With r²SCAN+rVV10, we obtain for Ti2Se3 (titanium selenide) (space group No. 166) a density of states within about 0.2 eV of the Fermi energy of 0.831 states/eV per atom.

Calculations on Ta2Nb3Ti2 intermetallic (space group No. 166) with DFT-LDA yield a calculated energy band gap of 0.0 eV.

With N12, we obtain for CaMg3La2Ni4 intermetallic (space group No. 21) a density of states within about 0.2 eV of the Fermi energy of 0.666 states/eV per atom.

Calculations on BaTaIrO6 (space group P312) with DFT-LDA (remark: doubtful: it includes the strain energy of another functional's geometry) yield an E_form of -2.4 eV/atom.